Crystal  Symmetry  Method  Result
full-Heusler LiIrGa2  -  DFT-r2SCAN  Ir 5d projected DOS at the Fermi level (states/eV per Ir atom) 0.51; Ga 4s projected DOS at the Fermi level (states/eV per Ga atom) 0.054; Ga 4p projected DOS at the Fermi level (states/eV per Ga atom) 0.35
Pd2Pt5Al  I4/mmm  DFT-r2SCAN  Pd 4d projected DOS at the Fermi level (states/eV per Pd atom) 0.92; Pt 5d projected DOS at the Fermi level (states/eV per Pt atom) 0.91; Al 3p projected DOS at the Fermi level (states/eV per Al atom) 0.073
Sc2HfZn3  P-3m1  DFT-r2SCAN  Sc 3d projected DOS at the Fermi level (states/eV per Sc atom) 1.13; Hf 5d projected DOS at the Fermi level (states/eV per Hf atom) 1.20; Zn 3d projected DOS at the Fermi level (states/eV per Zn atom) 0.022
BaCo6Ga12  R-3m  DFT-r2SCAN  Ba 5d projected DOS at the Fermi level (states/eV per Ba atom) 0.15; Co 3d projected DOS at the Fermi level (states/eV per Co atom) 0.86; Ga 4s projected DOS at the Fermi level (states/eV per Ga atom) 0.047; Ga 4p projected DOS at the Fermi level (states/eV per Ga atom) 0.22
Ti3Rh4Au  R-3m  DFT-r2SCAN  Ti 3d projected DOS at the Fermi level (states/eV per Ti atom) 0.74; Rh 4d projected DOS at the Fermi level (states/eV per Rh atom) 0.44; Au 5d projected DOS at the Fermi level (states/eV per Au atom) 0.072
CaZnSn  Pnma  DFT-r2SCAN  Ca 3d projected DOS at the Fermi level (states/eV per Ca atom) 0.19; Zn 3d projected DOS at the Fermi level (states/eV per Zn atom) 0.005; Sn 5s projected DOS at the Fermi level (states/eV per Sn atom) 0.011; Sn 5p projected DOS at the Fermi level (states/eV per Sn atom) 0.19
La6Sn2Si  Amm2  DFT-r2SCAN  La 5d projected DOS at the Fermi level (states/eV per La atom) 0.79; La 4f projected DOS at the Fermi level (states/eV per La atom) 0.082; Sn 5s projected DOS at the Fermi level (states/eV per Sn atom) 0.007; Sn 5p projected DOS at the Fermi level (states/eV per Sn atom) 0.21; Si 3p projected DOS at the Fermi level (states/eV per Si atom) 0.21
Zr4CoCu  P4/mcc  DFT-r2SCAN  Zr 4d projected DOS at the Fermi level (states/eV per Zr atom) 0.99; Co 3d projected DOS at the Fermi level (states/eV per Co atom) 0.69; Cu 3d projected DOS at the Fermi level (states/eV per Cu atom) 0.094
Sr3Rh2O7  I4/mmm  DFT-r2SCAN  Sr 4d projected DOS at the Fermi level (states/eV per Sr atom) 0.056; Rh 4d projected DOS at the Fermi level (states/eV per Rh atom) 1.29; O 2p projected DOS at the Fermi level (states/eV per O atom) 0.26
YCuAgAl  F-43m  DFT-r2SCAN  Y 4d projected DOS at the Fermi level (states/eV per Y atom) 0.65; Cu 3d projected DOS at the Fermi level (states/eV per Cu atom) 0.10; Ag 4d projected DOS at the Fermi level (states/eV per Ag atom) 0.057; Al 3p projected DOS at the Fermi level (states/eV per Al atom) 0.37
SrNi2Si2  Fddd  DFT-r2SCAN  Sr 4d projected DOS at the Fermi level (states/eV per Sr atom) 0.53; Ni 3d projected DOS at the Fermi level (states/eV per Ni atom) 0.57; Si 3p projected DOS at the Fermi level (states/eV per Si atom) 0.46
Ca5Pd2Ag  I4/mcm  DFT-r2SCAN  Ca 3d projected DOS at the Fermi level (states/eV per Ca atom) 0.49; Pd 4d projected DOS at the Fermi level (states/eV per Pd atom) 0.089; Ag 4d projected DOS at the Fermi level (states/eV per Ag atom) 0.027
SrCoP  P4/nmm  r2SCAN+rVV10  Sr 4d projected DOS at the Fermi level (states/eV per Sr atom) 0.36; Co 3d projected DOS at the Fermi level (states/eV per Co atom) 0.52; P 3p projected DOS at the Fermi level (states/eV per P atom) 0.23
Zr3Ru5Si2  P4/mbm  DFT-r2SCAN  Zr 4d projected DOS at the Fermi level (states/eV per Zr atom) 0.11; Ru 4d projected DOS at the Fermi level (states/eV per Ru atom) 0.22; Si 3p projected DOS at the Fermi level (states/eV per Si atom) 0.080
Hf3Si  Pm-3m  DFT-r2SCAN  Hf 5d projected DOS at the Fermi level (states/eV per Hf atom) 0.61; Si 3p projected DOS at the Fermi level (states/eV per Si atom) 0.28
ZrV2B2  I4/mmm  DFT-r2SCAN  Zr 4d projected DOS at the Fermi level (states/eV per Zr atom) 0.28; V 3d projected DOS at the Fermi level (states/eV per V atom) 0.72; B 2p projected DOS at the Fermi level (states/eV per B atom) 0.14
MgPt6Al5  C2/m  DFT-r2SCAN  Pt 5d projected DOS at the Fermi level (states/eV per Pt atom) 0.21; Al 3p projected DOS at the Fermi level (states/eV per Al atom) 0.24
Ca10Si6F  I-42m  DFT-r2SCAN  Ca 3d projected DOS at the Fermi level (states/eV per Ca atom) 0.38; Si 3p projected DOS at the Fermi level (states/eV per Si atom) 0.92; F 2p projected DOS at the Fermi level (states/eV per F atom) 0.010
Zr5Nb  Cmmm  DFT-r2SCAN  Zr 4d projected DOS at the Fermi level (states/eV per Zr atom) 1.26; Nb 4d projected DOS at the Fermi level (states/eV per Nb atom) 1.72
Y4Pt  I4/m  DFT-r2SCAN  Y 4d projected DOS at the Fermi level (states/eV per Y atom) 0.55; Pt 5d projected DOS at the Fermi level (states/eV per Pt atom) 0.17
LaPt2In  R-3m  DFT-r2SCAN  La 5d projected DOS at the Fermi level (states/eV per La atom) 0.58; La 4f projected DOS at the Fermi level (states/eV per La atom) 0.083; Pt 5d projected DOS at the Fermi level (states/eV per Pt atom) 0.18; In 5s projected DOS at the Fermi level (states/eV per In atom) 0.044; In 5p projected DOS at the Fermi level (states/eV per In atom) 0.56
CaCuGa  Imm2  DFT-r2SCAN  Ca 3d projected DOS at the Fermi level (states/eV per Ca atom) 0.32; Cu 3d projected DOS at the Fermi level (states/eV per Cu atom) 0.091; Ga 4s projected DOS at the Fermi level (states/eV per Ga atom) 0.039; Ga 4p projected DOS at the Fermi level (states/eV per Ga atom) 0.62
SrCa6Zn2  C2/m  DFT-r2SCAN  Sr 4d projected DOS at the Fermi level (states/eV per Sr atom) 1.04; Ca 3d projected DOS at the Fermi level (states/eV per Ca atom) 0.77; Zn 3d projected DOS at the Fermi level (states/eV per Zn atom) 0.007
Sc6PtP2S3  C2/m  DFT-r2SCAN  Sc 3d projected DOS at the Fermi level (states/eV per Sc atom) 0.75; Pt 5d projected DOS at the Fermi level (states/eV per Pt atom) 0.12; P 3p projected DOS at the Fermi level (states/eV per P atom) 0.058; S 3p projected DOS at the Fermi level (states/eV per S atom) 0.058